{"formula": "NbCo6Ge6 (niobium cobalt germanide)", "sg": "No. 191", "case": "(10-11) slab, thickness t = 7.5 Å", "xc": "r2SCAN meta-GGA", "remark": "doubtful: it includes the strain energy of another functional's geometry", "specific surface energy [J/m2]": 1.65}
{"formula": "intermetallic HfPd2", "sg": "No. 139", "case": "(110) slab, thickness t = 7.3 Å", "xc": "PET-OMat-S (machine-learned potential)", "specific surface energy [J/m2]": 1.44}
{"formula": "SiC", "sg": "P63/mmc", "case": "(10-10) surface, 7.4 Å film", "xc": "GGA-PBE", "remark": "doubtful: it includes the strain energy of another functional's geometry", "specific surface energy [J/m2]": 2.95, "expt.": "SiC (phase not stated): mean surface energy = 2.8 J/m² (ceramic)"}
{"formula": "AlSb (aluminum antimonide)", "case": "(110) slab, thickness t = 13.1 Å", "xc": "r2SCAN meta-GGA", "specific surface energy [J/m2]": 0.65}
{"formula": "phenacite-type Ge3N4", "case": "(0001) slab, thickness t = 6.2 Å", "xc": "DFT-LDA", "remark": "doubtful: it includes the strain energy of another functional's geometry", "specific surface energy [J/m2]": 2.26}
{"formula": "TiPtSi2 (titanium platinum silicide)", "sg": "No. 31", "case": "(100) slab, thickness t = 3.6 Å", "xc": "DFT-LDA", "remark": "doubtful: it includes the strain energy of another functional's geometry", "specific surface energy [J/m2]": 1.75}
{"formula": "Cs2NaInCl6 (cesium sodium indium chloride)", "sg": "No. 225", "case": "(110) slab, thickness t = 7.4 Å", "xc": "GGA-PBEsol", "specific surface energy [J/m2]": 0.19}
{"formula": "ordered AlSe0.5S0.5", "sg": "No. 31", "case": "(100) slab, thickness t = 7.5 Å", "xc": "r2SCAN meta-GGA", "remark": "doubtful: it includes the strain energy of another functional's geometry", "specific surface energy [J/m2]": 0.65}
{"formula": "Co", "sg": "No. 225", "case": "(001) slab, thickness t = 5.2 Å", "xc": "SevenNet-l3i5 (machine-learned potential)", "specific surface energy [J/m2]": 2.63, "expt.": "Co (Fm-3m): mean surface energy = 1.95 J/m² (solid at melting point)"}
{"formula": "PtNiGeSi", "sg": "No. 31", "case": "(100) slab, thickness t = 7.0 Å", "xc": "GGA-PBE", "remark": "doubtful: it includes the strain energy of another functional's geometry", "specific surface energy [J/m2]": 1.37}
{"formula": "Zn3Si2GeN6", "sg": "No. 157", "case": "(10-10) slab, thickness t = 9.4 Å", "xc": "PET-MAD-S 1.6+D3(BJ) (machine-learned potential)", "specific surface energy [J/m2]": 1.57}
{"formula": "NaC", "sg": "I41/acd", "case": "(110) surface, 11.8 Å film", "xc": "GGA-PBEsol", "specific surface energy [J/m2]": 0.46}
{"formula": "TiRuO4", "sg": "Cmmm", "case": "(010) surface, 13.3 Å film", "xc": "GGA-PBE", "specific surface energy [J/m2]": 0.49}
{"formula": "ordered W0.5Mo0.5Ge0.5Si1.5", "sg": "No. 99", "case": "(110) slab, thickness t = 9.1 Å", "xc": "GGA-PBE", "remark": "doubtful: it includes the strain energy of another functional's geometry", "specific surface energy [J/m2]": 2.02}
{"formula": "Ta2NbP3 (tantalum niobium phosphide)", "sg": "No. 189", "case": "(10-10) slab, thickness t = 14.8 Å", "xc": "GGA-PBEsol", "specific surface energy [J/m2]": 2.83}
{"formula": "Ge2SiN4", "sg": "No. 11", "case": "(010) slab, thickness t = 7.6 Å", "xc": "GGA-PBE", "specific surface energy [J/m2]": 2.13}
{"formula": "Li2CrF6 (lithium chromium fluoride)", "sg": "No. 136", "case": "(100) slab, thickness t = 9.1 Å", "xc": "GGA-PBEsol", "specific surface energy [J/m2]": 0.89}
{"formula": "ordered Zr0.5Ti0.5O2", "sg": "No. 119", "case": "(100) slab, thickness t = 5.9 Å", "xc": "GGA-PBE", "specific surface energy [J/m2]": 0.66}
{"formula": "orthorhombic Ta3N5", "case": "(001) slab, thickness t = 5.1 Å", "xc": "MACE-MPA-0 (machine-learned potential)", "specific surface energy [J/m2]": 1.82}
{"formula": "Pt2GeSi", "sg": "P21/m", "case": "(010) surface, 5.5 Å film", "xc": "BLYP", "remark": "doubtful: it includes the strain energy of another functional's geometry", "specific surface energy [J/m2]": 0.89}
{"formula": "RhSn", "sg": "P213", "case": "(001) surface, 10.3 Å film", "xc": "GGA-PBEsol", "specific surface energy [J/m2]": 1.22}
{"formula": "alpha-LiFeO2-type LiInO2", "case": "(110) slab, thickness t = 9.2 Å", "xc": "GGA-PBEsol", "specific surface energy [J/m2]": 1.47}
{"formula": "Y2HfO5 (yttrium hafnium oxide)", "sg": "No. 63", "case": "(001) slab, thickness t = 5.4 Å", "xc": "SevenNet-0 (machine-learned potential)", "specific surface energy [J/m2]": 1.27}
{"formula": "ordered Ti0.5Zr0.5N", "sg": "No. 123", "case": "(110) slab, thickness t = 11.0 Å", "xc": "GGA-PBEsol", "specific surface energy [J/m2]": 1.47}
{"formula": "Y2Sc2InN5 (yttrium scandium indium nitride)", "sg": "No. 12", "case": "(100) slab, thickness t = 4.8 Å", "xc": "PET-MAD-S 1.6+D3(BJ) (machine-learned potential)", "specific surface energy [J/m2]": 3.49}
{"formula": "Pb4SnSe4Te", "sg": "No. 160", "case": "(11-20) slab, thickness t = 8.7 Å", "xc": "MACE-MPA-0 (machine-learned potential)", "specific surface energy [J/m2]": 0.20}
{"formula": "NbMo", "sg": "Pm-3m", "case": "(110) surface, 6.8 Å film", "xc": "PET-OMat-S (machine-learned potential)", "specific surface energy [J/m2]": 2.56}
{"formula": "ordered Cd0.2Zn0.8S0.2Te0.8", "sg": "No. 44", "case": "(100) slab, thickness t = 4.3 Å", "xc": "GGA-PBE", "specific surface energy [J/m2]": 0.19}
{"formula": "CuPt-ordered Ga0.5Al0.5As", "sg": "No. 160", "case": "(11-20) slab, thickness t = 6.1 Å", "xc": "PBE+D3(BJ)", "remark": "doubtful: it includes the strain energy of another functional's geometry", "specific surface energy [J/m2]": 0.91}
{"formula": "ordered In0.25Ga0.25Al0.5N", "sg": "No. 8", "case": "(010) slab, thickness t = 6.5 Å", "xc": "PET-OMAD-S+D3(BJ) (machine-learned potential)", "specific surface energy [J/m2]": 2.21}
{"formula": "LiSn", "sg": "P2/m", "case": "(110) surface, 5.4 Å film", "xc": "DFT-LDA", "remark": "doubtful: it includes the strain energy of another functional's geometry", "specific surface energy [J/m2]": 0.60}
{"formula": "CoGe (cobalt germanide)", "sg": "No. 221", "case": "(110) slab, thickness t = 10.2 Å", "xc": "AM05", "remark": "doubtful: it includes the strain energy of another functional's geometry", "specific surface energy [J/m2]": 0.85}